Calculated properties

K<sub>4</sub>Er(P<sub>3</sub>O<sub>9</sub>)<sub>2</sub>Cl·3H<sub>2</sub>O [P6<sub>3</sub>/m] by r2SCAN meta-GGA => E(VB) − E(VB−1) 0.02 eV